Calculated properties

| Formula | Space group | Case | Functional | Remark | Result |
|---|---|---|---|---|---|
| Ta₃NbRu₂ | #38 | - | PBEsol | - | arithmetic mean of the Voigt and Reuss shear moduli 70.52 GPa; modulus of elasticity (Hill average) 193.3 GPa; Γ-point frequency of the computational cell's topmost phonon branch 230.6 1/cm; energy of mixing ΔE_mix (reference states: Ta₂Ru and Nb₂Ru, both in space group I4/mmm) -1.696 meV per atom; VRH Poisson's ratio 0.370; longitudinal wave velocity of the polycrystalline aggregate 4.891 km s⁻¹ |
| MgZn2O3 | Amm2 | Cu substituting for Zn (site 3 of 4), 1 in 8 | HSE06 | doubtful: it includes the strain energy of another functional's geometry | substitution energy 1.8 eV |